Calculated properties

Compound; Case; Method; Remark; Result
reaction Al(dmap)* → Al* + dmap* on Al-terminated NiAl(100); dmap: 1-dimethylamino-2-propoxide; rev-vdW-DF2; "this method missed its lab check; DFT didn't follow the whole path"; activation barrier from the adsorbed reactant 1.00 eV
decomposition of chemisorbed or physisorbed Ru(C2H5)Cl(CO)3 to surface-bound Ru(C2H4)Cl(CO)3 and H on Al/Ru-terminated RuAl(110); -; rev-vdW-DF2; "this method missed its lab check; a ligand is bound by another atom than usual"; activation barrier from the adsorbed reactant 1.41 eV
reaction Ti(C6H6)2* → Ti(cyclo[CCHCHCHCHCH])(C6H6)* + H* on Si/Ti-terminated Ti5Si3(0001); -; r2SCAN+rVV10//rev-vdW-DF2; "the same calculation in rev-vdW-DF2 missed its lab check; run without spin, with rev-vdW-DF2's change with spin added; the program warned about an electronic state"; "activation barrier from the adsorbed reactant 0.12 eV; energy of the transition state relative to the gas-phase reactant -2.57 eV"
the reaction Ti(CH2)(CH3)Cp2* → Ti(CH3)Cp2* + CH2* on Si-terminated C49-TiSi2(021) (axes a < c < b); -; optB88-vdW//rev-vdW-DF2; the same calculation in rev-vdW-DF2 missed its lab check; activation barrier from the adsorbed reactant 0.78 eV
elementary step SiH(CH3)3* → SiH(CH3)2* + CH3* on the Ru(0001) surface precovered by acetylacetonate (2.5 per nm²); 1.59 nm² cell, acac: acetylacetonate; RPBE//rev-vdW-DF2; "the saddle has no imaginary mode on a rigid slab; DFT didn't follow the whole path; an earlier saddle may be higher"; activation barrier from the adsorbed reactant 1.94 eV
reaction Al(CH3)2Cl* → Al(CH3)2* + Cl* on Al-terminated θ-CuAl2(001) precovered with 2.2 dmap per nm²; 1.83 nm² cell, dmap: 1-dimethylamino-2-propoxide; r2SCAN+rVV10//rev-vdW-DF2; "the same calculation in rev-vdW-DF2 missed its lab check on clean surfaces' barriers; the surface itself rearranges; getting through the layer probably has a higher barrier"; "activation barrier from the adsorbed reactant 0.64 eV; energy of the transition state relative to the gas-phase reactant -0.87 eV"
CCHC* → CHC* + C* on C/Rh(111) (C precoverage = 4.0 nm⁻²); supercell area of 1.01 nm²; r2SCAN+rVV10//rev-vdW-DF2; "the same calculation in rev-vdW-DF2 missed its lab check on clean surfaces' barriers; the layer rearranges into a higher form than its reference, and a lower one may exist; the slab's lower magnetic state isn't used"; "activation barrier from the adsorbed reactant 1.47 eV; reverse activation barrier from the separately adsorbed products 0.99 eV; energy of the transition state less that on the clean surface, both relative to the gas 0.98 eV"
dissociation of adsorbed CH3CHCH into adsorbed CH3CCH and H on Ir(100); -; optB88-vdW//rev-vdW-DF2; the same calculation in rev-vdW-DF2 missed its lab check; activation barrier from the adsorbed reactant 0.11 eV